First-principles data

When Y3IrO (Cmcm) is calculated with DFT-r2SCAN, the ε_2^inter(3 eV) is 9.8 and the ε_2^inter(5 eV) is 6.7.
When GaAu2Ca2 (C2/m) is calculated with DFT-r2SCAN, the ε_2^inter(3 eV) is 7.5 and the ε_2^inter(5 eV) is 5.5.
We ran DFT-r2SCAN on SnMgSr (P6_3mc) and found that its ε_2^inter(0.5 eV) is 0.37, its ε_2^inter(0.75 eV) is 0.25, its ε_2^inter(1 eV) is 0.35, its ε_2^inter(1.25 eV) is 5.5, its ε_2^inter(1.5 eV) is 13 and its ε_2^inter(2 eV) is 45.
We ran DFT-r2SCAN on CuNiNb2 (P4/mmm) and found that its ε_2^inter(0.5 eV) is 71, its ε_2^inter(0.75 eV) is 42, its ε_2^inter(1 eV) is 40, its ε_2^inter(1.25 eV) is 39, its ε_2^inter(1.5 eV) is 29 and its ε_2^inter(2 eV) is 13.